| Formula | Case | Functional | Remark | Change in ideal tensile strength relative to the clean grain boundary [%] |
|---|---|---|---|---|
| Sc substituting for Cu at the Σ5 (210)[001] symmetric tilt grain boundary in fcc Cu | one Sc atom per 0.14 nm² of boundary, pulled along its normal at 0 K with the lateral lattice held, 30-site bicrystal 3.6 Å across at its narrowest with boundaries 12 Å apart | RPBE | not checked against measurements; the boundary with Sc gave way in part first, so it may depend much on the loading steps | -28.5 |